First-principles data

crystal	space group	functional	volume [Å³ per atom]
C₁₆H₂₀Mo₆N₆O₂₂Zn	P-1	r2SCAN+rVV10	10.3